Rb2MgSnSe4 (I-4) / r2SCAN / formation energy -1.16 eV per atom
IrSn2 (I4/mcm) / optB86b-vdW / formation energy -0.24 eV per atom
Cs2LiScCl6 (Fm-3m) / LDA / formation energy -2.32 eV per atom
CaSc2HfO6 (R-3) / HSE06 / formation energy -3.54 eV per atom
Cu2ZnGeTe2S2 (Fmm2) / LDA (remark: doubtful: it includes the strain energy of another functional's geometry) / formation energy -0.29 eV per atom
TaAuPtNi (I-4m2) / PBEsol / formation energy -0.35 eV per atom
TaWMo2 (C2/m) / BEEF-vdW / formation energy -0.09 eV per atom
MgAg2SiS4 (P-42m) / AM05 / formation energy -0.63 eV per atom